First-principles data

Compound  Space group  Case  Theory  Result
ordered Zr0.25Ti0.75O2  P-4m2, No. 115  -2.4% (001) biaxial strain  DFT (PBE)  unit cell dimension a 3.768 angstrom; unit-cell parameter c 10.35 angstrom; mass density 4.100 g/cm3; mean distance to the closest neighbouring atom 1.953 angstrom; minimum first-shell coordination distance d_min of Zr 2.004 angstrom; longest Zr bond length in the first coordination shell 2.248 angstrom
Pb3ZrTi2O9  P4mm  +2.4% biaxial strain in the (100) plane  DFT (PBE)  electron effective mass 1.05 m_e